Q: What does RPBE on rescaled PBEsol geometries give for atomic H_ads on the (0001) face of hexagonal Ru (P63/mmc, #194) (unreconstructed, with the A step (close-packed, with a square microfacet), on the vicinal (01-19) surface with terraces 10.5 Å wide on average, between A and B steps in turn, one H per 8.1 Å of step, with H in the terrace's middle, in an hcp hollow, bonded to 3 Ru of the terrace) (remark: not checked against measurements)?
A: The energy relative to the most stable terrace site is 0.08 eV.

Task: estimate the GGA-PBEsol result for atomic O_ads on the (111) face of cubic Rh (Fm-3m, #225) (unreconstructed, with the A step (close-packed, with a square microfacet), on the vicinal (557) surface with terraces 13.1 Å wide, one O per 8.0 Å of step, with O in the terrace's middle, in an hcp hollow, bonded to 3 Rh of the terrace) (remark: not checked against measurements).
Answer: energy relative to the most stable terrace site 0.08 eV

Task: estimate the RPBE on rescaled PBEsol geometries result for atomic S_ads on the (111) face of cubic Pt (Fm-3m, #225) (unreconstructed, with the B step (close-packed, with a triangular microfacet), on the vicinal (332) surface with terraces 12.8 Å wide, one S per 8.3 Å of step, with S at the step, in an fcc hollow, bonded to 2 Pt of the step's edge and 1 Pt of the terrace) (remark: not checked against measurements).
Answer: energy relative to the most stable terrace site -0.18 eV

Task: estimate the GGA-PBEsol result for atomic C_ads on the (110) face of cubic Mo (Im-3m, #229) (unreconstructed, with the step along [1-11], on the vicinal (5 4 -1) surface with terraces 11.5 Å wide, one C per 8.1 Å of step, with C at the step, bonded to 2 Mo of the step's edge and 2 Mo of the terrace) (remark: not checked against measurements).
Answer: energy relative to the most stable terrace site 0.04 eV

Q: What does r2SCAN+rVV10 on rescaled PBEsol geometries give for atomic F_ads on the (111) face of cubic Cu (Fm-3m, #225) (unreconstructed, with the A step (close-packed, with a square microfacet), on the vicinal (557) surface with terraces 12.4 Å wide, one F per 7.6 Å of step, with F at the step, bonded to 2 Cu of the step's edge) (remark: not checked against measurements)?
A: The energy relative to the most stable terrace site is -0.36 eV.

Task: estimate the r2SCAN+rVV10 on rescaled PBEsol geometries result for atomic Cl_ads on the (111) face of cubic Ag (Fm-3m, #225) (unreconstructed, with the A step (close-packed, with a square microfacet), on the vicinal (557) surface with terraces 14.1 Å wide, one Cl per 8.6 Å of step, with Cl at the step, bonded to 2 Ag of the step's edge) (remark: not checked against measurements).
Answer: energy relative to the most stable terrace site -0.12 eV

Task: estimate the RPBE on rescaled PBEsol geometries result for atomic S_ads on the (111) face of cubic Ni (Fm-3m, #225) (unreconstructed, with the A step (close-packed, with a square microfacet), on the vicinal (557) surface with terraces 12.0 Å wide, one S per 7.3 Å of step, with S in the terrace's middle, in an hcp hollow, bonded to 3 Ni of the terrace) (remark: not checked against measurements).
Answer: energy relative to the most stable terrace site 0.08 eV